Formula  Space group  Theory  Remark  Formation energy [eV per atom]  measured
Zr2RuHg  P4/mmm, No. 123  HSE06  -  -0.5  -
KNaGe2H6  Pm, No. 6  LDA  -  -0.2  -
Ti3Nb3Au2  R32, No. 155  PET-MAD-S 1.6 (machine-learned potential)  -  -0.3  -
Zr3V2NbN6  P3m1, No. 156  GGA-PBEsol  -  -1.5  -
HgMg2ZnSeTe3  Amm2  GGA-PBEsol  -  -0.6  -
HfSiO4  P63mc  optPBE-vdW  -  -3.2  HfSiO4 (hafnon (zircon structure), I41/amd): formation enthalpy = -2050.6 kJ/mol (298 K, drop solution calorimetry)
Al4AsSe3  I4/mmm, No. 139  LDA  -  -0.5  -
IrCu2Al4  Cmmm, No. 65  GGA-PBEsol  -  -0.5  -
Ta2Al3  P4/m, No. 83  GGA-PBEsol  -  -0.2  Ta2Al3 (phase not stated): formation enthalpy = -94.6 kJ/mol (298 K, Knudsen effusion mass spectrometry)
NiSi  Immm  r²SCAN  -  -0.3  NiSi (Pnma): formation enthalpy = -0.442 eV/atom (298 K)
Cs2Li2SeTe  P4mm  r²SCAN  -  -1.3  -
NaLiSn2Br6  R3, No. 146  r2SCAN+D3(BJ)-ATM  -  -1.4  -
TaMoPt2  Cmmm, No. 65  GGA-PBEsol  -  -0.5  -
Cu3Ni  P63/mmc  GGA-PBEsol  -  0.0  -
ZrTiCSe  R3m  PET-OMat-S (machine-learned potential)  -  -1.1  -
Au2Si  Cmc2_1, No. 36  PET-MAD-S 1.6 (machine-learned potential)  -  0.1  -
Sc2Rh4ZnGa  P4/mmm, No. 123  optB88-vdW  doubtful: it includes the strain energy of another functional's geometry  -0.9  -
NiZnAl4  I4_1/amd, No. 141  BEEF-vdW  -  -0.2  -
LiCuZn2  Immm, No. 71  HSE06  -  -0.2  -
LaZn2AlGe  Imm2, No. 44  rSCAN  doubtful: it includes the strain energy of another functional's geometry  -0.5  -
HfZrMoCu  F-43m  LDA  -  -0.1  -
Rb2KAlF6  P-3m1, No. 164  GGA-PBEsol  -  -3.1  -
KAg2AlF6  Fm-3m, No. 225  HSE06  -  -2.4  -
RhAlBr6  C2, No. 5  LDA  doubtful: it includes the strain energy of another functional's geometry  -1.1  -
Al2InGaPSb3  Amm2  GGA-PBEsol  -  -0.1  -
K2ZnCl4  I4/mmm, No. 139  r²SCAN  -  -1.9  -
In5Al3As8  R3m  GGA-PBEsol  -  -0.3  -
ScPdNiIn  F-43m, No. 216  optPBE-vdW  -  -0.6  -
Cd2HgZnSe4  Pmm2, No. 25  optB88-vdW  doubtful: it includes the strain energy of another functional's geometry  -0.5  -
Ca2CdNSb  P4/mmm, No. 123  PET-MAD-S 1.6 (machine-learned potential)  -  -0.9  -
Ba2SrLu4O9  R3, No. 146  r²SCAN  -  -3.5  -
Hf2SiB6  P6/mmm, No. 191  GGA-PBEsol  -  -0.4  -